Calculated properties

Task: estimate the r2SCAN result for MgZnO₂, Pmc2₁ phase, with 6.25% of O replaced by Cl (2.6 × 10^21 cm^-3) (ordered alloy, periodic array of neutral dopants, site beside 2 Mg and 2 Zn, at the undoped r2SCAN lattice, site symmetry m, no spin-orbit coupling) (remark: not checked against measurements; another form is close in energy, and other methods may prefer it).
Answer: band velocity at E_F normalised to the undoped value after correction for band folding by the dopant array 1, spectral weight of the band crossing E_F after unfolding 95 %, Cl band character at E_F 3.1 % and replaced-atom character of the undoped band at the Fermi surface 3.6 %

Task: estimate the RPBE ΔSCF on r2SCAN+rVV10 geometries result for a Cl atom (in Cl4W; bonded to W, and to Ni of the surface; Cl-W 2.31 Å, Cl-surface Ni 2.29 Å) of reacted WCl5 (split into Cl4W (on Ni and Si) and Cl (on Si)) on NiSi(010) (clean surface, Pnma indexing, b = shortest axis) (surface coverage 0.89 nm⁻²) (remark: not checked against measurements; the thin slab distorts; the surface is metastable, as it has a lower form; other products may be lower).
Answer: ΔBE(Cl 2p3/2) vs. Cl bonded to H in HCl(g) (adsorbate-free surface work function Φ added) -3.72 eV

Q: What does PBEsol at r2SCAN's lattice give for C on O's site next to La on Hf's site in HfO2 (Pca21) (charge -1, at a 4-fold site of O, C1 symmetry)?
A: The bond length r(C–O) in the defect centre is 1.553 angstrom.

Task: estimate the LAK on r2SCAN geometries result for an In atom (bonded to 5 O at 2.07 to 2.20 Å) in amorphous oxide with a metal composition of In:Ga:Zn = 3:1:1 (sample 6, generated by quenching, no defect introduced) (remark: such values missed their lab check, which had only other elements; a learned potential made the glass).
Answer: QCC C_Q for In-115 216 MHz

Q: What does r2SCAN+rVV10 give for the reaction SnH3* + H* → SnH2* + H2(g) (elimination from an adsorbed fragment; the group's H leaves with the other site's H) at two bonded surface atoms (Si-SnH3 and Si-H) on otherwise saturated H/Si(110) surface (1.25 nm² supercell) (remark: not checked against measurements)?
A: The activation energy E_a is 1.94 eV.

Q: What does HISS give for an N DB with two Ga back bonds and one Al back bond near the Si₃N₄/Al₀.₂₅Ga₀.₇₅N interfaces on the polar faces (interface 2 (Si₃N₄ on N-polar Al₀.₂₅Ga₀.₇₅N(000-1)), 1.1 Å into the Al₀.₂₅Ga₀.₇₅N) (remark: one site in one model; the same calculation in HSE06 failed its lab check on Si and SiC)?
A: The E_t − E_v (0/-1), Al₀.₂₅Ga₀.₇₅N is 2.05 eV.

Q: What does r2SCAN+rVV10 give for an unsupported 6-cation-layer (010) slab cleaved from ferroelectric o-Hf₀.₅Zr₀.₅O₂ (Pca21) (polar axis c, Hf and Zr in alternate planes, 2×1 cell, bare, doped with 1 Sr for Hf and 1 O vacancy per 53 Å² cell, dopants in the second cation layer) (remark: not checked against measurements)?
A: The average effective coordination number of Sr is 7.2, the average Sr bond length is 2.498 angstrom, the average Bader charge of Sr is 1.60 e, the minimum distance r_min from Sr to the O vacancy site is 2.07 angstrom and the average bond vector change in regions remote from the dopants is 0.11 angstrom.

Q: What does LAK on r2SCAN+rVV10 geometries give for 2H-stacked WS₂ (P63/mmc) in which selenium substitutes for 2.08% of the sulfur atoms (impurity density 7.7×10²⁰ cm⁻³) (periodically doped bulk layered solid, neutral dopants, cell held at the pristine r2SCAN+rVV10 size and shape, no spin-orbit interaction) (remark: not checked against measurements)?
A: The E_C at 0.25 of K→H minus E_CBM (undoped host) is 0.163 eV and the change on doping in the energy of the conduction valley at 0.25 of the way from K to H relative to the band edge is 0.021 eV.

Task: estimate the r2SCAN-D4/SMD//B3LYP-D4 result for the aqueous cleavage of the Si-O bond of Si(CH3)(OH)2-OSi(OH)3 (a cluster model of a low-k organosilicate) by H3PO4 with H3O⁺ (3 further explicit waters, etchant at 1 mol/L, its parts already together, associative path) (remark: this method missed its lab check).
Answer: Gibbs free energy of association of the separated reactants into the reactant complex at 25 °C 6.3 kJ mol⁻¹, G_rel of the Si–O bond-forming, H-transfer transition state TS1 (25 °C, zero at separated reactants) 58.7 kJ mol⁻¹, ΔG(INT1, adduct) at 25 °C relative to separated reactants 45.0 kJ mol⁻¹, Gibbs free energy of the second transition state (H transfer) relative to the separated reactants at 25 °C 70.1 kJ mol⁻¹, ΔG(IM2) relative to isolated reactants (adduct, T = 25 °C) 72.5 kJ mol⁻¹ and ΔG‡ for Si-O bond cleavage via TS3 measured from the separated reactants at 25 °C 80.7 kJ mol⁻¹

Task: estimate the rev-vdW-DF2 result for CH₃CHI adsorbed on Ru(0001) precovered with 1.3 dmbd per nm² (1.59 nm² cell, dmbd: 2,3-dimethylbutadiene).
Answer: shortest interfacial H–Ru bond, adsorbate H to surface Ru 1.95 angstrom, shortest interfacial I–Ru bond, adsorbate I to surface Ru 2.75 angstrom, max. C-H bond length (adsorbate) 1.23 angstrom, intramolecular C–C bond length of the adsorbed species 1.43 angstrom and d(C–I) in the adsorbate 2.14 angstrom

Q: What does DD-RSH-CAM give for H in an interstitial position (Hᵢ) in orthorhombic antimony triselenide (#62) (remark: a lower state may be missing; this method missed its lab check)?
A: The (-1/+1) CTL above the VBM is 1.00 eV and the (-1/+1) CTL below the CBM is 0.37 eV.

Task: estimate the r2SCAN-D4//ωB97X-D3(BJ) result for the gas-phase dissociative electron attachment e⁻ + Ni(Me-amd)2 → Ni(Me-amd)⁻ (rearranged) + Me-amd (Me-amd: N,N'-dimethylacetamidinato) (remark: not checked against measurements; lacks the spin-orbit correction).
Answer: minimum energy thermochemically required for the reaction at 0 K 3.31 eV

Task: estimate the optB88-vdW//rev-vdW-DF2 result for the surface reaction Si₃H₈_ad → SiH₃SiHSiH₃_ad + H_ad on Si-terminated Mo₃Si(110) in the presence of 7.4 coadsorbed Br per nm² (surface cell area 1.35 nm²) (remark: the same calculation in rev-vdW-DF2 missed its lab check on clean surfaces' barriers; the saddle has no imaginary mode on a rigid slab; it binds differently on the clean surface).
Answer: E_TS(covered) − E_TS(clean), both relative to the gas phase 2.20 eV

Q: What does r2SCAN give for an In atom (bonded to 5 O and 1 H; to 5 O without the defect; 1.90 Å from the defect) at interstitial H (charge -1; as H on metal; nearest metals In at 1.8 Å, In at 1.9 Å, Zn at 2.2 Å, Zn at 3.5 Å and In at 3.5 Å) in amorphous In-Zn-O with In:Zn = 5:1 (remark: not checked against measurements; a learned potential made the glass; usually not the lowest form at this charge; without the cell's charged background, about 0.2 eV higher per unit of positive charge; with the core hole its sign may differ)?
A: The In 1s XPS binding energy shift (initial-state approximation) referenced to the mean of all In sites in the defect-free film is -0.22 eV and the ΔE_B(In 1s, initial state) with respect to the same site in the defect-free cell is 0.14 eV.

Task: estimate the HSE06 result for a defect pair of C on the Al site and Mg on the Al site (C(Al)–Mg(Al)) in corundum (aluminum oxide) (most stable configuration of each charge state) (remark: not checked against measurements).
Answer: relaxation volume of the defect with charge 0 5.5 Å³, rate of change of formation energy with (001) in-plane biaxial tensile strain at charge 0 -43 meV/%, minimum ∂E_form/∂ε over orientations, uniaxial tension along [100] with lateral relaxation, charge state 0 -28 meV/% and dE_f/dε for uniaxial stress ∥ [100] (ε > 0 in tension, q = 0, max. over orientations) -8 meV/%

Q: What does HSE06 give for interstitial Au in MgZnO2 (Pmc21) (an ordered alloy)?
A: The Au–O nearest-neighbour bond length for charge +2 is 1.97 angstrom and the Au–O nearest-neighbour bond length for charge +1 is 1.96 angstrom.

Task: estimate the HSE06 on r2SCAN+rVV10 geometries result for GaN:Sr,Ge (8.33 and 8.33 cat%, respectively), layered hexagonal structure with the layers fixed flat (stress-free, Ga₄₀Sr₄Ge₄N₄₈ SQS supercell, one configuration) (remark: this method missed its lab check).
Answer: computed energy gap (counting any defect levels) 2.1 eV

Task: estimate the r2SCAN result for a Ga atom (bonded to 5 O; 3.64 Å from the defect) at an O vacancy (charge +2; the missing O was bonded to 1 In and 2 Ga; nearest metals Ga at 2.4 Å, In at 2.5 Å, Ga at 2.5 Å, In at 3.1 Å and Ga at 3.6 Å) in amorphous In-Ga oxide (In:Ga = 1:2) (remark: such values missed their lab check; a learned potential made the glass; includes a lasting rearrangement of the glass).
Answer: ⁷¹Ga C_Q 15.5 MHz and electric field gradient asymmetry parameter 0.26

Task: estimate the r2SCAN result for Mg on the Dy site (Mg(Dy)) in bixbyite dysprosia (lattice site of multiplicity 8 and Wyckoff letter a, bonded to 6 O, bond lengths averaging 2.28 Å) (remark: this charge state isn't settled).
Answer: Q_Bader(Mg), q = +3 1.76 e

Task: estimate the PBE0-D3(BJ)/SMD//B3LYP-D4 result for the breaking of the Ge-O bond of GeH₃-OH by acid hydrolysis with H₃O⁺ as the aqueous etchant (3 added explicit waters, c(etchant) = 1 mol/L, along the associative path) (remark: this method missed its lab check).
Answer: Gibbs free energy of activation ΔG‡ at 25 °C for the greatest climb from the reactants or any previously reached minimum 32.1 kJ mol⁻¹ and common logarithm of the transition-state theory (TST) rate per bond per second in 1 molar etchant at 25 °C 7.2

Q: What does rev-vdW-DF2//r2SCAN+rVV10 give for the reaction HCl(g) → Cl* + H* (dissociative adsorption; Cl goes to the In adatom and H to the N rest atom) at an adatom and the nearest rest atom (bare In and bare N) on InN(000-1)-(2×2)-In_ad, clean surface (1.30 nm² surface cell) (remark: not checked against measurements)?
A: The product energy referenced to the separated reactants is -3.42 eV.

Q: What does PBEsol ΔSCF on r2SCAN+rVV10 geometries give for a Cl atom (bonded to Cl) of intact adsorbed Cl2 on clean m-ZrO₂(-111) (surface coverage 0.75 nm⁻²) (remark: its lab check passed, but had no case like this; at best metastable, as a reacted form is lower; less sure, as electrons probably drifted into a level that the hole pulls down)?
A: The BE(Cl 2p3/2) relative to E_vac of the surface prior to adsorption (single-line experimental calibration) is 204.89 eV.

Q: What does r2SCAN+rVV10 on rescaled rev-vdW-DF2 geometries give for the vicinal Ir(211) surface covered by a layer of atomic H (H areal density 15.1 atoms nm⁻²) (remark: the same calculation in rev-vdW-DF2 missed its lab check on pure metals)?
A: The integral adsorption energy per H atom relative to ½ H₂(g), negative if exothermic is -0.68 eV.

Task: estimate the rev-vdW-DF2 on r2SCAN+rVV10 geometries result for one H atom on free-standing monolayer h-BN with a four-atom hole (one N and its three neighbours) (remark: barely checked against measurements).
Answer: adsorption energy at the most favorable site (isolated-atom reference, positive if exothermic) 4.19 eV, adsorption energy vs ½ H₂ at the lowest-energy site -1.77 eV and change in adsorption energy from the pristine sheet to the deepest site, negative if more strongly bound -4.12 eV

Q: What does HSE06 on r2SCAN+rVV10 geometries give for polar orthorhombic Hf₀.₇₅Zr₀.₂₅O₂ (space group 29) with a cation-site Ti fraction of 3.12% (stress-free, Hf₂₃Zr₈TiO₆₄ SQS supercell, one configuration) (remark: not checked against measurements)?
A: The computed energy gap (counting any defect levels) is 4.7 eV.

Task: estimate the PBEsol result for a superlattice of alternating (100) layers of anatase TiO₂ and SiO₂ (2/2 layers, no applied stress, P2/m structure, ideal anatase setting) (remark: the same calculation in r2SCAN+rVV10 missed its lab check).
Answer: soft TO mode frequency for E ∥ a 400 cm-1, soft-mode frequency (E ∥ b) 268 cm-1, soft-mode frequency (E ∥ c) 315 cm-1, fractional soft-mode contribution to ε_ion along a 0.23, soft-mode fraction of the ionic dielectric tensor component ε_ion,bb 0.11 and relative weight of the soft mode in the phonon part of the permittivity (E ∥ c) 0.19

Q: What does HSE06 give for a single H substituting for one O in amorphous In–Sc oxide of composition In:Sc = 5:1 (mean of the values at the individual sites) (remark: a learned potential made the glass; not checked against measurements; in r2SCAN it would probably ionise first at some sites)?
A: The lowest E_b, metal-bound H → OH, single hop, charge +1 is 1.48 eV.

Q: What does r2SCAN+rVV10//rev-vdW-DF2 give for the reaction Co(Me-amd)2(g) + 5/7 Si2H6(g) → Co(s) + 10/7 [CH3][N]1[SiH]2[N]([CH3])[C]12[CH3](g) + 8/7 CH2NH(g) + 8/7 CH4(g) (Me-amd: N,N'-dimethylacetamidinate) (remark: this method missed its lab check, putting depositions too far uphill)?
A: The ΔE_elec of reaction is 0.02 eV, the Gibbs reaction energy at 200 °C, all gases at 1 bar each is -1.30 eV, the Gibbs reaction energy at 300 °C, all gases at 1 bar each is -1.59 eV and the Gibbs reaction energy at 400 °C, all gases at 1 bar each is -1.86 eV.

Task: estimate the r2SCAN result for an O atom (bonded to 1 In, 2 Ga and 1 Zn; 3.57 Å from the defect) at interstitial H (charge +1; as a hydroxyl; nearest metals Ga at 2.4 Å, Ga at 2.6 Å, Ga at 2.8 Å, In at 3.1 Å and Zn at 3.1 Å) in amorphous oxide with a metal composition of In:Ga:Zn = 2:1:1 (remark: not checked against measurements; a learned potential made the glass; without the cell's charged background, about 0.2 eV higher per unit of positive charge; with the core hole its sign may differ).
Answer: O 1s XPS binding energy shift (initial-state approximation) referenced to the mean of all O sites in the defect-free film 0.34 eV and ΔE_B(O 1s, initial state) with respect to the same site in the defect-free cell -0.02 eV

Task: estimate the PBEsol on HSE06 geometries result for Os on Ga's site in wurtzite GaN (P63mc) (charge 0, spin 1/2, about Cs symmetry, nucleus: Ga with 4 N at 1.95 to 1.96 Å, 3.21 Å from the atom with the most spin).
Answer: ⁶⁹Ga quadrupole coupling constant 3.77 MHz and local spin population from Voronoi analysis 0.008 electrons

Task: estimate the r2SCAN result for a defect pair of O in an interstitial position and O in an interstitial position (Oᵢ–Oᵢ) in β-silicon nitride (#176) (net magnetization 1 μB (q = -1), 0 μB (q = -2)) (remark: from an extrapolated curve; such values missed their lab check).
Answer: lattice relaxation energy in charge state -1, starting from the relaxed structure of charge state -2 1.44 eV and Huang–Rhys factor S for relaxation in charge state -1 from the geometry of charge state -2 35

Task: estimate the r2SCAN+rVV10//rev-vdW-DF2 result for NiCl₂ adsorbate on NiAl(100), Al-terminated (remark: the same calculation in rev-vdW-DF2 missed its lab check).
Answer: binding energy to the surface (negative if bound) -5.37 eV and ΔE_f (vs. Ni(s), HCl(g), H₂(g)) -4.30 eV